Calculated properties

We ran r2SCAN+rVV10 on AgLaOS (001) [P4/nmm] with a Ta (100) [Im-3m] overlayer and found that its shortest film–substrate distance is 2.47 Å and its interface dipole potential is 0.837 eV. When HgCdTe2 (100) [P-4m2] [zincblende (110)]/BaZnO2 (10-10) [P3_121] is calculated with r2SCAN+rVV10 with HSE06 band edges, the hole barrier from the film into the substrate is 1.61 eV and the electron barrier from the substrate into the film is -1.94 eV.